Co1 Si1 Zr2 (space group Pmc2$_{1}$) / r2SCAN meta-GGA / mean Bader charge (Zr): 1.43 e / mean Bader charge (Co): -1.31 e / mean Bader charge (Si): -1.55 e
Ir3 Rh2 S8 (space group C2/m) / r2SCAN meta-GGA / mean Bader charge (Rh): 0.56 e / mean Bader charge (Ir): 0.62 e / mean Bader charge (S): -0.37 e
Al1 Au1 Ba1 In2 (space group I4mm) / r2SCAN meta-GGA / mean Bader charge (Ba): 1.26 e / mean Bader charge (Au): -1.49 e / mean Bader charge (In): -0.16 e / mean Bader charge (Al): 0.54 e
Au9 Cu2 Pd1 (space group P4/mmm) / r2SCAN meta-GGA / mean Bader charge (Pd): 0.07 e / mean Bader charge (Cu): 0.43 e / mean Bader charge (Au): -0.10 e
C$_{6}$H$_{6}$Cl$_{2}$KNO$_{3}$S (space group P2$_{1}$/c) / r²SCAN+rVV10 / mean Bader charge (Cl): -0.15 e
C8H14N2O7S2 (space group P2/c) / r²SCAN+rVV10 / mean Bader charge (C): 0.62 e / mean Bader charge (H): 0.25 e / mean Bader charge (O): -1.09 e / mean Bader charge (N): -0.62 e / mean Bader charge (S): 0.18 e
Cu4 Rh1 Zr1 (space group F$\bar{4}$3m) / r2SCAN meta-GGA / mean Bader charge (Zr): 1.69 e / mean Bader charge (Rh): -0.77 e / mean Bader charge (Cu): -0.23 e
Cr1 Mn1 Zn2 (space group Pm) / r2SCAN meta-GGA / mean Bader charge (Cr): 0.35 e / mean Bader charge (Mn): 0.20 e / mean Bader charge (Zn): -0.28 e